Calculated properties

| Crystal | Space group | Case | Theory | Result |
|---|---|---|---|---|
| second transition state in the aqueous cleavage of the Si-N bond of Si(NH2)3-NHSiF3 (a cluster model of silicon nitride) by acid hydrolysis with H3O⁺ | - | 3 further explicit waters, etchant at 1 mol/L, associative path; at this point: 3 H transfers | B3LYP-D4/C-PCM | Si-N bond distance (bond to the leaving group) 1.767 Å; imag. freq. (abs. value) 673 1/cm |
| InGaZnO4 | P2/m | Zn-on-In antisite, Ga and Zn ordered in rows, charge 0, spin 1/2, on the In site with 6 O at a mean 2.19 Å, about C2h symmetry, nucleus: Zn with 6 O at 2.04 to 2.29 Å, part of the defect, 2.04 Å from the atom with the most spin | DD-PBE0 on HSE06 geometries | ⁶⁷Zn electric quadrupole coupling e²qQ/h 9.17 MHz; spin density integrated over the atom's Voronoi cell 0.095 electrons |